methylated amorphous SiO2 (a model of SiOCH), with 2.8 Si-CH3 and 1.4 OH per nm², carrying the product of O-H* + Ru(EtCp)(dmpd) → O-Ru(EtCp)* + Hdmpd, reaction Ru(EtCp)* + H2 → RuH* + EtCpH, cell footprint 1.45 nm², gas pressure set to 10 Pa / transition-state theory on r2SCAN+rVV10 (remark: not checked against measurements; from a constrained structure, not a true saddle; one patch of a glass that a learned potential made; the precursor's own reaction is doubtful; the slab may have a lower form; with estimated vibrations) / base-10 logarithm of the Arrhenius A factor for reaction from the adsorbed precursor state in s⁻¹ at 250 °C 13.1 / log10 of the rate constant from the adsorbed state in s⁻¹ at 250 °C 6.2
amorphous InGaZnO4 of low density (5.24 g/cm³), O atom (bonded to 1 In, 2 Ga and 1 Zn; 3.37 Å from the defect) at an O vacancy holding one H (charge +1; as H on metal; the missing O was bonded to 2 In and 2 Zn; nearest metals Zn at 1.7 Å, In at 2.3 Å, Zn at 2.4 Å, In at 2.8 Å and Zn at 4.3 Å) / r²SCAN (remark: such values missed their lab check; a learned potential made the glass; includes a lasting rearrangement of the glass) / ¹⁷O quadrupole coupling constant (C_Q) -0.83 MHz / asymmetry η_Q of the quadrupole coupling tensor 0.67